Simulation summary

Crystal, Space group, Functional, Bare conduction-electron plasma energy Ep [eV], Minimum Drude plasma frequency over polarization directions [eV], Plasmonic quality factor −ε1/ε2 at 633 nm, Absorptance averaged over the solar spectrum in the opaque limit [%], Light transmittance τv of a 10 nm layer [%], Width of the photon-energy range with hyperbolic dispersion [eV]
Cu7Ag, Fmmm, DFT-r2SCAN, 8.79, 8.64, 1.3, 19, 41, 0.00